RuCu2Al3 intermetallic (P4/mmm), V_Ru^0, pure-element reservoirs, 24-atom supercell
functional: vdW-DF3-opt2
remark: doubtful: it includes the strain energy of another functional's geometry
E_f: 1.9 eV